DFT results

- TiSi5C6 (P3m1, #156), C-site B (BC) (site 1 of 6), doped with 16.7% boron: DFT-HSE06 theoretical largest energy gap near the Fermi level 0.254 eV, theoretical energy of the lowest unoccupied state relative to the highest occupied state 0.254 eV, total spin moment per cell 1 μB, highest spin moment of any atom 0.504 μB
- TiPtSe2Te2 (Pm, #6), Se-site S (SSe) (next to 1 Pt and 2 Ti), on 1 of 8 sublattice sites: r2SCAN+D3(BJ) ΔE_sub -0.3 eV
- PdSe2 (Pa-3, #205), Pd-site Ir (IrPd), on 1 of 8 sublattice sites: DFT-PBE lattice parameter a 6.249 Å, average of the 6 shortest interatomic distances from the doping site 2.530 Å, volumetric strain based on volume per atom -0.903 %
- WGe2 (I4/mmm): PET-OMat-S (machine-learned potential) volume per atom 15 Å3/atom
- B27 TiSi(010) surface, 5.5 Å thick layer: DFT-PBE surface energy per unit area 1.9 J m⁻²
- CdAs2O6 (P-31m, #162), neutral interstitial As (As_i), 27-atom supercell, elemental reference states: DFT-PBEsol defect formation enthalpy ΔH_f 5.1 eV
- Li2GeO3 (Cmc21, #36), Ge-site Si (SiGe), on 1 of 6 sublattice sites: DFT-PBE ΔE_sub -3.3 eV
- TaWSe4 (P-6m2, #187), neutral Ta vacancy (VTa), 24-atom supercell, elemental reference states: DFT (LDA) (remark: doubtful: it includes the strain energy of another functional's geometry) defect formation enthalpy ΔH_f 3.9 eV